At the transition-state theory on r2SCAN+rVV10 level, methoxo(methyl)bis(methylcyclopentadienyl)hafnium adsorbed on a full inhibitor layer of pyridine (bound by pyridine → C5H4N* + ½ H2; 4.7 per nm²) on clean W(110) surface (surface cell area 1.48 nm²) (remark: not checked against measurements; with estimated vibrations) shows a log10 k_des (k_des in s⁻¹) for desorption of the intact molecule at 150 °C of 11.7.